Simulation summary

With r²SCAN+rVV10, we obtain for a sheet of tetragonal F$_{4}$In$_{2}$Pb [I4/mmm, #139] (2 monolayers) an ionization energy of 4.80 eV.

With PET-OMat-S (machine-learned potential), we obtain for tetragonal Al$_{5}$Co$_{3}$Ru$_{2}$(110) [P4/mmm, #123] (slab thickness = 8.2 Å) a surface energy γ of 2.09 J m-2.

With HSE06, we obtain for the (100) surface of Nb6MoCr [I4/mmm] (4.5 Å film) (remark: doubtful: it includes the strain energy of another functional's geometry) a surface energy γ of 2.53 J m-2.

Calculations on 9R Li(0001) [R$\bar{3}$m, #166] (slab thickness = 22.3 Å) with MEAM (force field) yield a surface energy γ of 0.37 J m-2.

Calculations on orthorhombic Ag$_{2}$AlBaSe$_{4}$(100) [I222, #23] (slab thickness = 10.4 Å) with HSE06 (remark: doubtful: a label or description may not fit the structure that was computed) yield a D(E) averaged from about 0.2 eV below to about 0.2 eV above E$_{F}$ of 0.324 states/eV per atom.

With r²SCAN+SOC, we obtain for the point defect $\mathrm{Bi_{As}}$ (site 1 of 2) in hexagonal As$_{3}$Sc$_{4}$Te [P6$_{3}$/mmc, #194] (4.17% Bi substitution) a D(E) averaged from about 0.4 eV below to about 0.4 eV above E$_{F}$ of 0.308 states/eV per atom.

With N12, we obtain for the (100) surface of Cd2Zn3S4Se [I-4m2] (3.9 Å film) (remark: doubtful: it includes the strain energy of another functional's geometry) a surface energy γ of 0.26 J m-2.

Calculations on a neutral Mg-on-Si antisite (site 1 of 2) in Mg2Si [P-62m] (54-atom cell) with r2SCAN yield a mean outward NN displacement Δr around the defect of 0.099 Å and a largest host-atom relaxation distance of 0.109 Å.

With r2SCAN, we obtain for cubic Al$_{2}$In$_{6}$O$_{8}$Pt [Fm$\bar{3}$m, #225] an E$_{form}$ of -1.98 eV atom⁻¹.

Calculations on Heusler AlNi$_{2}$Sc with MACE-MPA-0 (machine-learned potential) yield an atomic volume of 13.9 Å³/atom.

Calculations on a neutral H interstitial in MgNiO3 [R-3] (40-atom cell) with mBEEF yield a calculated widest DOS gap near the Fermi level E$_{F}$ of 1.026 eV and a calculated energy gap between occupied and unoccupied states of 1.026 eV.

With TPSS, we obtain for the point defect $\mathrm{V_{Cd}}$[0] in tetragonal CdFe$_{2}$O$_{4}$ [I4$_{1}$/amd, #141] (cell size N$_{atoms}$ = 28) (remark: doubtful: the run may have ended in a false, metastable or unconverged electronic or spin state) a total magnetization of the cell of 0.000 μ_B and a maximum spin magnetic moment on a single atom of 1.375 μ_B.

Calculations on the point defect $\mathrm{V_{C}}$[0] (site 2 of 3) in trigonal C$_{6}$Hf$_{5}$Ti [P$\bar{3}$m1, #164] (cell size N$_{atoms}$ = 36) with PBEsol yield a D(E) averaged from about 0.4 eV below to about 0.4 eV above E$_{F}$ of 0.183 states/eV per atom.

Calculations on Zr2PtPdAlGa [Amm2] with PBEsol yield an atomic volume of 16.7 Å³/atom.

With HSE06, we obtain for the point defect $\mathrm{Bi_{Sn}}$ (next to 2 S and 4 Se) in triclinic Pb$_{4}$S$_{3}$Se$_{3}$Sn$_{2}$ [P1, #1] (substituted fraction x = 1/4) a calculated energy gap between occupied and unoccupied states of 0.000 eV.

With PET-OMat-S (machine-learned potential), we obtain for Mg4Cu3Ge [C2/m] an atomic volume of 16.4 Å³/atom.

With PBEsol, we obtain for Ti4Mn4Co4SnGe3 [P-43m] an E$_{form}$ of -0.44 eV atom⁻¹.

With LDA, we obtain for the point defect $\mathrm{S_{N}}$ in trigonal CCrNW [P3m1, #156] (substituted fraction x = 1/9) (remark: doubtful: it includes the strain energy of another functional's geometry) a substitution energy of 2.11 eV.

With DD-r²SCANH, we obtain for the point defect $\mathrm{Rb_{Cs}}$ in tetragonal BrCs$_{2}$I$_{5}$Th [I4mm, #107] (substituted fraction x = 1/8) a calculated widest DOS gap near the Fermi level E$_{F}$ of 5.101 eV and a calculated energy gap between occupied and unoccupied states of 5.101 eV.

Calculations on the point defect $\mathrm{Ni_{Cu}}$ in tetragonal CuGa$_{2}$LaZn [I$\bar{4}$m2, #119] (substituted fraction x = 1/5) with r2SCAN yield a D(E) averaged from about 0.4 eV below to about 0.4 eV above E$_{F}$ of 0.458 states/eV per atom.

Calculations on a neutral Ba-on-Zn antisite in BaZnCr2O8 [R-3] (48-atom cell) with r²SCANh yield a calculated widest DOS gap near the Fermi level E$_{F}$ of 3.842 eV and a calculated energy gap between occupied and unoccupied states of 3.842 eV.

Calculations on the point defect $\mathrm{Au_{Cu}}$ (site 1 of 3) in tetragonal Ca$_{2}$Cu$_{4}$Ga$_{3}$Si [P$\bar{4}$m2, #115] (25% Au substitution) with r²SCAN+SOC (remark: doubtful) yield a D(E) averaged from about 0.4 eV below to about 0.4 eV above E$_{F}$ of 0.374 states/eV per atom.

Calculations on a (100) film of Ba$_{2}$Cu$_{2}$O$_{3}$ (about 13 Å thick, orientation given in the ordered crystal's axes, with lead in place of the outermost barium) with rev-vdW-DF2 yield an ionization energy of 4.61 eV.

With r2SCAN, we obtain for the point defect $\mathrm{Fe_{Ir}}$[0] in cubic Fe$_{3}$Ir [Fm$\bar{3}$m, #225] (Ir-rich case, periodic cell with 32 atoms) a formation energy of 0.66 eV.